Computed values

La₂Te₃ [Pnma]; r2SCAN+rVV10; electron effective mass for density of states calculations 0.47 m_0; effective conduction band density of states (300 K) 8e+18 per cm³; spacing of the two lowest CBs 0.54 eV; m_h* 0.64 m_0; m_h* (DOS) 0.77 m_0; VB effective density of states at room temperature 1.7e+19 per cm³
Ba₃VO₅ [P4/ncc]; r2SCAN+U; highest spin moment in any atom-centred sphere 0.72 μB; average spin splitting in the highest 1 eV of occupied states 0.000 eV; average spin splitting in the lowest 1 eV of unoccupied states 0.002 eV; energy of the most stable non-altermagnetic spin configuration with respect to the most stable altermagnetic one 0.1 meV per magnetic atom